Sb substituting for Te (site 2 of 5) in Ga7Te10 (R32) (1 in 20) was studied in GGA-PBE, where its lattice constant a equals 14.89 Å, its lattice constant c equals 18.11 Å, its mean distance from the doped site to its 2 nearest neighbours equals 2.672 Å and its change in volume per atom equals 1.899 %.
A two-dimensional (2D) nanosheet of HfZrSn2N4Cl4 was studied in GGA-PBE (remark: doubtful: it includes the strain energy of another functional's geometry), where its energy of mixing from ZrSnN2Cl2 and HfSnN2Cl2 as such sheets equals 0.164 meV/atom.